We ran r2SCAN on AgCsSe₄ in P2₁2₁2₁, no. 19 and found that its mean static permittivity is 8.7, its mean polar phonon is 10 meV and its mean phonon is 14 meV.

We ran r²SCAN with spin–orbit coupling on PtBa in P6₃/mmc, no. 194 (remark: The undoped crystal's own electrons and holes change the coefficient by 10 μV/K or more up to 10²¹ per cm³ at 300 K, up to 10²¹ at 600 K and up to 10²¹ at 900 K, and the second set's often at heavier doping and lower temperature too. Those values, of which some even have their sign reversed, hang on the overlap, and on giving electrons and holes the same relaxation time. HSE06 gives these bands no gap) and found that its undoped Seebeck coefficient (a, 300 K) is -17 μV/K, its undoped Seebeck coefficient (a, 600 K) is -24 μV/K, its undoped Seebeck coefficient (a, 900 K) is -24 μV/K, its undoped Seebeck coefficient (c, 300 K) is 0 μV/K, its undoped Seebeck coefficient (c, 600 K) is -4 μV/K and its undoped Seebeck coefficient (c, 900 K) is -5 μV/K.